{"compound": "tetragonal Co₂RuTa", "space_group": "I4/mmm, No. 139", "method": "LDA (VWN)", "density of states within about 0.2 eV of the Fermi level [states/eV per atom]": 0.856, "mean Fermi velocity [10⁵ m/s]": 2.941}
{"compound": "tetragonal MgRh₄TiZn₂", "space_group": "P4/mmm, No. 123", "system": "+1.2% shear deformation between [100] and [001]", "method": "DFT (PBEsol)", "density of states within about 0.2 eV of the Fermi level [states/eV per atom]": 0.379, "energy relative to the unstrained cell [meV/atom]": 0.638, "shear stress [GPa]": 1.237}
{"compound": "RhPt2AlGa", "space_group": "Cmmm", "system": "+2.4% biaxial strain in the (100) plane", "method": "SG4", "density of states within about 0.2 eV of the Fermi level [states/eV per atom]": 0.300}
{"compound": "rhombohedral Mg₂Pt₃Si", "space_group": "R3̄m, No. 166", "method": "DFT (r2SCAN)", "density of states within about 0.2 eV of the Fermi level [states/eV per atom]": 0.231}
{"compound": "hexagonal Cu₂SbSn", "space_group": "P6̄m2, No. 187", "system": "in the Ni₂SnSb lattice", "method": "TPSS", "density of states within about 0.2 eV of the Fermi level [states/eV per atom]": 0.344}
{"compound": "rhombohedral Mo₃Se₄", "space_group": "R3̄m, No. 166", "method": "r²SCAN+rVV10", "remark": "not the ground state", "density of states within about 0.2 eV of the Fermi level [states/eV per atom]": 0.317, "spin polarisation near the Fermi level [%]": -89.15, "shear modulus (Hill average) [GPa]": 25.89, "Young's modulus (Hill average) [GPa]": 67.06, "elastic constant C11 [GPa]": 112.1, "elastic constant C12 [GPa]": 38.51}
{"compound": "monoclinic Al₃Ru₇", "space_group": "C2/m, No. 12", "method": "TM", "density of states within about 0.2 eV of the Fermi level [states/eV per atom]": 0.762}
{"compound": "rhombohedral Co₃GeRuSi₃", "space_group": "R3, No. 146", "method": "AM05", "density of states within about 0.2 eV of the Fermi level [states/eV per atom]": 0.794}